DFT results

- β-silicon nitride (P6_3/m, hexagonal), germanium at the silicon position, net spin 0 μB at charge 0 and 1 μB at charge -1: HSE (remark: one charge is never the lowest (negative U)) acceptor ionization energy (1−/0) 5.64 eV, (1−/0) CTL below the CBM 0.12 eV
- bare Ru(0001), etch step CH3Cl(g) → CH3 (on 3 Ru) + Cl (on 3 Ru) (CH3Cl breaking its C-Cl bond), 1.01 nm² cell: r2SCAN+rVV10 zero-point energy contribution to the activation energy from the adsorbed state -0.13 eV, ZPE correction to the transition-state energy (vs. separated reactants) -0.10 eV, zero-point energy change upon adsorption prior to reaction 0.03 eV, zero-point energy correction to the reaction energy, from separated reactants to product -0.10 eV
- low-density a-InGaZnO4 (ρ = 4.75 g/cm³), O atom (neighbours Ga at 1.80 Å (which has 3 O), Ga at 1.86 Å (4 O), Zn at 2.01 Å (4 O); 2.18 Å from the defect) at an O vacancy (charge +2; the missing O was bonded to 1 In, 1 Ga and 1 Zn; nearest metals Zn at 1.9 Å, In at 2.2 Å, Ga at 2.5 Å, Ga at 3.2 Å and Ga at 3.3 Å): r2SCAN ΔSCF (remark: not checked against measurements; a learned potential made the glass; without the cell's charged background, about 0.2 eV higher per unit of positive charge) O 1s binding energy relative to the average for oxygen in the defect-free film 1.04 eV
- Ga-substituted SiGe (F-43m, Ge-site dopant fraction 6.25%, dopant concentration 1.5×10²¹ cm⁻³), ordered alloy, periodic array of neutral dopants, at the undoped r2SCAN lattice, no spin-orbit coupling: TASK on r2SCAN geometries (remark: not checked against measurements) free holes per dopant 1
- gaseous tetramethoxygermane (Ge(OMe)4), C atom (bonded to 3 H and O; one of 4 alike), isolated molecule: r2SCAN ΔSCF on r2SCAN+rVV10 geometries EB(C 1s) (E_vac = 0, calibrated to one experimental line) 292.17 eV, ΔEB(C 1s) relative to C bound to 4 H in CH4(g) 1.33 eV, initial-state component of the C 1s binding energy shift with respect to C coordinated by 4 H atoms in gaseous CH4 1.80 eV, screening contribution to the C 1s binding energy shift with respect to C bound to 4 H atoms in gaseous CH4 -0.47 eV
- gas-phase reaction Ni(CO)3(OH2) → Ni(CO)3 + H2O: a collision-limit estimate on ωB97M(2)//PBE0-D3(BJ) (remark: not checked against measurements) log10 of an upper bound on the high-pressure rate constant in s⁻¹ at 200 °C 10.7, log10 of an upper bound on the high-pressure rate constant in s⁻¹ at 300 °C 11.7, log10 of an upper bound on the high-pressure rate constant in s⁻¹ at 400 °C 12.3
- loss of one O atom from adsorbed CO2 to the surface, forming CO* and O*, on Si-terminated Mo3Si(110): harmonic transition-state theory on RPBE//rev-vdW-DF2 log10 kb (s⁻¹ per site, unit coverages) at 300 °C 0.3, reactive sticking coefficient at 300 °C (log10) -7.8
- non-crystalline HfO2 with 6.7 surface OH groups per square nanometer, tetrakis(dimethylamido)hafnium adsorbed on a full inhibitor layer of (diethylamino)trimethylsilane (bound by SiMe3(NEt2) + H* → SiC3H9* + C4H11N; 2.5 per nm²), less one molecule per cell,, 1.19 nm² cell, gas at 10 Pa: transition-state theory on ωB97M-V//r2SCAN+rVV10 (remark: not checked against measurements; one patch of a glass that a learned potential made; with estimated vibrations) lg θeq for molecular adsorption at 250 °C, with no reactions considered -5.0